Calculated properties

Formula; Space group; Case; Theory; Remark; Result; experiment
intermetallic Mn2CoPd; #123; (110) surface plane, 8.3 Å film; GGA-PBEsol; -; surface formation energy 2.17 J m-2; -
K3Na2Cl5; Immm; -; PET-OMat-S+D3(BJ) (machine-learned potential); -; E_form -2.15 eV/atom; -
vanadium niobium tantalum carbide (V2NbTa2C5); #71; -; GGA-PBE; -; DOS near EF (about ±0.2 eV) 0.460 states/eV per atom; -
cubic cerium(IV) oxide; -; -; GGA-PBE; -; "unit-cell edge length a 5.464 angstrom; crystal density 7.009 g/cc; mean nearest-neighbour distance 2.366 angstrom; Ce–neighbour distance averaged over the 8 closest atoms 2.366 angstrom"; a = 5.411 Å (fluorite, powder, after six TPR/OSC redox cycles, XRD), density = 7.3 g/cm³ (cubic)
scandium gold germanide (ScAuGe); #186; (10-10) surface plane, 11.2 Å film; r²SCAN; -; DOS near EF (about ±0.2 eV) 0.459 states/eV per atom; -
KI; Pm-3m; (110) surface, 9.2 Å film; GGA-PBE; -; ionization potential 4.98 eV; KI (Fm-3m): ionisation energy = 7 eV (approximate intrinsic photoelectric threshold, photoemission threshold)
Zr3MoC4; C2/m; (010) surface, 8.1 Å film; GGA-PBEsol; -; calculated energy band gap 0.00 eV; -
intermetallic MoFe; #67; (010) surface plane, 6.3 Å film; GGA-PBEsol; -; surface formation energy 2.84 J m-2; -
COZr2; #166; (10-10) surface plane, 4.7 Å film; DFT-LDA; -; electron work function 4.13 eV; -
Sb2Te3 (antimony tritelluride); -; ultrathin sheet; GGA-PBE; -; "unit-cell edge length a 4.314 angstrom; thickness excluding van der Waals radii 7.406 angstrom"; -
intermetallic Au3AgIn; #156; (11-20) surface plane, 9.2 Å film; PBE+D3(BJ); -; calculated energy band gap 0.00 eV; -
silver tin telluride (Ag2SnTe3); #44; (100) surface plane, 9.1 Å film; GGA-PBEsol; doubtful; DOS near EF (about ±0.2 eV) 0.143 states/eV per atom; -